DFT results

Task: estimate the rev-vdW-DF2 result for formation of cyclo[C(CH2CH3)(O)CCCHCH]* and H* from cyclo[C(CH2CH3)(O)CHCCHCH]* on the Rh(211) facet (remark: this method missed its lab check).
Answer: activation energy from the adsorbed reactant 0.52 eV